hexagonal ZrTe (10-11) with a tetragonal RuO2 (100) overlayer by r2SCAN+rVV10 → interface separation energy 4.11 J/m², minimum distance across the interface d_min 1.94 Å, work function difference (RuO2 minus ZrTe) 1.86 eV
P63/mmc Co(0001) on R-3m PdCoO2(0001) by r2SCAN+rVV10 → interface separation energy 4.93 J/m², minimum distance across the interface d_min 2.36 Å, work function difference (Co minus PdCoO2) 0.647 eV
rhombohedral AgInO2 (01-12) with a monoclinic BiO2 (11-1) overlayer by r2SCAN+rVV10 → interface separation energy 1.02 J/m², minimum distance across the interface d_min 2.15 Å, interfacial dipole energy 0.312 eV
P63/mmc Hf(10-10) on Pnma PtSi(100), fit 2 by r2SCAN+rVV10 → interface separation energy 4.44 J/m², minimum distance across the interface d_min 2.61 Å, work function difference (Hf minus PtSi) -1.07 eV
monoclinic ScAl3N4 (010) [wurtzite (11-20)] with an orthorhombic ScAlN2 (100) [wurtzite (11-20)] overlayer by r2SCAN+rVV10 → interface separation energy 1.85 J/m², minimum distance across the interface d_min 1.82 Å, interfacial dipole energy 1.08 eV
Fm-3m LiI(100) on Pa-3 RuSe2(100) by r2SCAN+rVV10 → interface separation energy 0.767 J/m², minimum distance across the interface d_min 2.54 Å, interfacial dipole energy -1.22 eV
cubic TmNiSb (100) with a cubic LiF (100) overlayer by r2SCAN+rVV10 → interface separation energy 0.464 J/m², minimum distance across the interface d_min 2.05 Å, interfacial dipole energy -1.35 eV
cubic PbF2 (111) with a cubic SrF2 (111) overlayer by r2SCAN+rVV10 → interface separation energy 0.943 J/m², minimum distance across the interface d_min 2.48 Å, interfacial dipole energy -0.359 eV
Fm-3m CaO(100) on Fd-3m Si(100) by r2SCAN+rVV10 → interface separation energy 1.01 J/m², minimum distance across the interface d_min 1.73 Å, interfacial dipole energy -3.35 eV
hexagonal TlInS2 (10-14) with a trigonal MgBr2 (0001) overlayer, lattice match 2 by r2SCAN+rVV10 → interface separation energy 0.133 J/m², minimum distance across the interface d_min 3.45 Å, interfacial dipole energy -0.240 eV
cubic CdSe (111)A with a rhombohedral Zn2SiO4 (21-31) overlayer by r2SCAN+rVV10 → interface separation energy 0.859 J/m², minimum distance across the interface d_min 2.21 Å, interfacial dipole energy 0.786 eV
cubic CdTe (110) with an orthorhombic PbBr2 (101) overlayer by r2SCAN+rVV10 → interface separation energy 0.409 J/m², minimum distance across the interface d_min 2.85 Å, interfacial dipole energy -0.345 eV
orthorhombic GeSe (100) with a cubic MgO (100) overlayer by r2SCAN+rVV10 → interface separation energy 0.462 J/m², minimum distance across the interface d_min 3.02 Å, interfacial dipole energy -0.343 eV
cubic HfO2 (111) with a hexagonal GaS (0001) overlayer, lattice match 2 by r2SCAN+rVV10 → interface separation energy 0.285 J/m², minimum distance across the interface d_min 3.08 Å, interfacial dipole energy -0.0891 eV
rhombohedral CdCl2 (0001) with a cubic Al (111) overlayer by r2SCAN+rVV10 (remark: this method failed a lab check: work of separation) → interface separation energy 0.230 J/m²
hexagonal AlN (0001)B with a hexagonal Ti2AlC (0001) overlayer, lattice match 2 by r2SCAN+rVV10 (remark: this method failed a lab check: work of separation) → interface separation energy 5.09 J/m²
F-43m InSb(110) on F-43m ScAuSn(110) by r2SCAN+rVV10 → interface separation energy 1.84 J/m², minimum distance across the interface d_min 2.78 Å, interfacial dipole energy -0.254 eV
hexagonal Ru7B3 (10-10) with an orthorhombic ScSi (010) overlayer, lattice match 2 by r2SCAN+rVV10 → interface separation energy 4.09 J/m², minimum distance across the interface d_min 2.19 Å, work function difference (ScSi minus Ru7B3) -2.14 eV
hexagonal Pt2Si3 (0001) with a cubic Cu (111) overlayer by r2SCAN+rVV10 → interface separation energy 2.71 J/m², minimum distance across the interface d_min 2.23 Å, work function difference (Cu minus Pt2Si3) 0.517 eV
ZrN (001)–Ta (110) interface by r2SCAN+rVV10 → work of interfacial separation per unit area 3.32 J/m², metal–substrate work of adhesion W_a (not exceeding 2σ_metal) 3.32 J/m², equilibrium contact angle 80.8 °, interfacial distance 2.19 Å
Pm-3m KMgF3(100) on P4/nmm SnO(001) by r2SCAN+rVV10 → interface separation energy 0.313 J/m², minimum distance across the interface d_min 3.32 Å, interfacial dipole energy 0.627 eV
P63/mmc WS2(0001) on F-43m CdS(111)A by r2SCAN+rVV10 → interface separation energy 0.357 J/m², minimum distance across the interface d_min 3.17 Å, interfacial dipole energy -0.289 eV
orthorhombic BaTiO3 (100) with a cubic PbSe (100) overlayer by r2SCAN+rVV10 → interface separation energy 0.600 J/m², minimum distance across the interface d_min 2.56 Å, interfacial dipole energy -0.118 eV
rhombohedral La4Ti3O12 (01-12) with a tetragonal ZnF2 (101) overlayer, lattice match 2 by r2SCAN+rVV10 → interface separation energy 1.68 J/m², minimum distance across the interface d_min 1.92 Å, interfacial dipole energy 3.04 eV